Compound	Space group	Theory	Result
PbGa8Ti7O28	P1	DFT-HSE06	enthalpy of formation -2.4 eV per atom
HfTiNbSnB5	P-6m2	DFT-r2SCAN	formation energy ΔEcp relative to the most competing phases 86 meV per atom; E_coh 6.57 eV per atom; density of states at the Fermi level 0.25 per eV per atom